Calculated properties

ωB97M-V//ωB97X-D3(BJ) gives gaseous GaMe2(hmds) (name: (bis(trimethylsilyl)amido)dimethylgallium) a Ga 4p AO contribution to the excess-electron MO (optimized anion) of 52 %, a Ga 4s AO contribution to the excess-electron MO (optimized anion) of 17 %, a C 2p AO contribution to the excess-electron MO (optimized anion) of 9 %, a H 1s AO contribution to the excess-electron MO (optimized anion) of 6 %, a C 2s AO contribution to the excess-electron MO (optimized anion) of 4 % and a portion of the geometry-optimised anion's extra-electron orbital falling outside the shells occupied in the free atoms of 7 %.